## HfRuFeGa [F-43m, No. 216]
GGA-PBEsol results
density of states within about 0.2 eV of the Fermi level: 0.992 states/eV per atom
mean Fermi velocity: 2.266 10⁵ m/s
spin polarisation near the Fermi level: -71.94 %
shear modulus (Hill average): 85.32 GPa
Young's modulus (Hill average): 224.3 GPa
elastic constant C11: 296.3 GPa

## Ag2Cu3 [R-3m, No. 166]
r2SCAN+SOC results
density of states within about 0.2 eV of the Fermi level: 0.279 states/eV per atom

## Pd7Cu5, (100) film, about 7 Å thick ({10-10} on the underlying hexagonal axes), with Ni for the outermost Cu
HSE results
density of states within about 0.2 eV of the Fermi level: 0.318 states/eV per atom
spin polarisation near the Fermi level: -4.49 %
largest spin moment on one atom: 1.519 μB

## Gd2AgZn [P4/mmm], (110) surface, 7.6 Å film
HSE results
density of states within about 0.2 eV of the Fermi level: 0.698 states/eV per atom
spin polarisation near the Fermi level: 17.21 %
largest spin moment on one atom: 7.465 μB

## Sc2Hf2N3 [C2/m, No. 12], (110) slab, 9.1 Å thick
HSE results
density of states within about 0.2 eV of the Fermi level: 0.427 states/eV per atom

## TaSn3S2Se6 [P2/m, No. 10], 2D sheet, 2 ML
DFT-LDA results
density of states within about 0.2 eV of the Fermi level: 0.165 states/eV per atom

## V4AuC2S [P-6m2]
r2SCAN-L results
density of states within about 0.2 eV of the Fermi level: 0.703 states/eV per atom

## Ta (elemental tantalum) [Im-3m, No. 229], (311) slab, 3.5 Å thick
HSE results
density of states within about 0.2 eV of the Fermi level: 0.929 states/eV per atom

## Ti2NbCN2 [I4mm, No. 107], (110) slab, 8.6 Å thick
HSE results
density of states within about 0.2 eV of the Fermi level: 0.282 states/eV per atom

## Ti2RuSi2, (100) film, about 9 Å thick (on the ordered crystal's own axes), with Ta for the outermost Ti
r²SCAN results
density of states within about 0.2 eV of the Fermi level: 0.442 states/eV per atom

## Ta4N5, (100) film, about 14 Å thick, with C for the outermost N
GGA-PBEsol results
density of states within about 0.2 eV of the Fermi level: 0.298 states/eV per atom

## MnFe7 [Cmmm]
HSE12s results
density of states within about 0.2 eV of the Fermi level: 0.449 states/eV per atom
spin polarisation near the Fermi level: -57.65 %
largest spin moment on one atom: 3.749 μB

## Ti2NbGe2 [P4/mbm], (100) surface, 6.8 Å film
HSE results
density of states within about 0.2 eV of the Fermi level: 0.553 states/eV per atom

## V10Mo [C2/m, No. 12], (100) slab, 10.6 Å thick
r2SCAN-L results
density of states within about 0.2 eV of the Fermi level: 1.388 states/eV per atom

## Ta2NbW3Mo6 [Immm], (001) surface, 20.1 Å film
r2SCAN+SOC results
density of states within about 0.2 eV of the Fermi level: 0.554 states/eV per atom

## NbWGe2Si2 [C2/m], (100) surface, 4.1 Å film
optB88-vdW results
density of states within about 0.2 eV of the Fermi level: 0.832 states/eV per atom

## ZrNiGe [Pnma, No. 62], (100) slab, 13.0 Å thick
DFT-LDA results
density of states within about 0.2 eV of the Fermi level: 0.556 states/eV per atom

## Mg3YSc3, slab model of the (0001) surface, around 13 Å in thickness, indices relative to the ordered structure's axes
mBEEF results
density of states within about 0.2 eV of the Fermi level: 1.471 states/eV per atom

## Sc5IrZn4 [P4/mmm]
r2SCAN+rVV10 results
density of states within about 0.2 eV of the Fermi level: 0.678 states/eV per atom

## ScSbSe [P4/nmm], (110) surface, 10.7 Å film
HISS results
density of states within about 0.2 eV of the Fermi level: 0.343 states/eV per atom

## Y5Sc4Rh4 [I4/m, No. 87], (101) slab, 11.8 Å thick
vdW-DF3-opt2 results
density of states within about 0.2 eV of the Fermi level: 0.964 states/eV per atom

## Mn2Ga2Ge [P-3m1, No. 164], (10-10) slab, 7.1 Å thick
GGA-PBEsol results
density of states within about 0.2 eV of the Fermi level: 0.525 states/eV per atom
spin polarisation near the Fermi level: 1.67 %
largest spin moment on one atom: 3.131 μB

## Cu2RhSe4 [P2/m, No. 10]
HSE results
density of states within about 0.2 eV of the Fermi level: 0.374 states/eV per atom

## MnP-type rhodium monoarsenide, (100) slab, 11.2 Å thick
GGA-PBEsol results
density of states within about 0.2 eV of the Fermi level: 0.645 states/eV per atom